The initial uptake of isopropoxodimethylaluminium after the inhibitor acetylacetone (enol) (100 Pa; a full layer wherever it stays) on bare copper(111) versus amorphous SiO2, OH coverage 4.1 nm⁻² (P_prec = 10 Pa) was studied in transition-state theory on r²SCAN+rVV10 (no better than guessing on published processes) (remark: this method missed its lab check on sticking probabilities; first steps on ideal surfaces, not a film's selectivity; one patch of a glass that a learned potential made; the limits are for a further step that takes 1 s or no time; the reference surface relaxed to a lower form; the slab has a lower form; this approach missed its lab check on selectivity; uptake on Cu(111) is rough; uptake on SiO2 may be too high), where its lower limit of log_10[R_uptake(Cu(111))/R_uptake(SiO2)] at 150 °C equals -4.6, its lower limit of log_10[R_uptake(Cu(111))/R_uptake(SiO2)] at 250 °C equals -5.1, its lower limit of log_10[R_uptake(Cu(111))/R_uptake(SiO2)] at 350 °C equals -7.0, its maximum log10 ratio of uptake rates, Cu(111) over SiO2, at 150 °C (upper bound) equals 0.0, its maximum log10 ratio of uptake rates, Cu(111) over SiO2, at 250 °C (upper bound) equals 0.0 and its maximum log10 ratio of uptake rates, Cu(111) over SiO2, at 350 °C (upper bound) equals 0.0.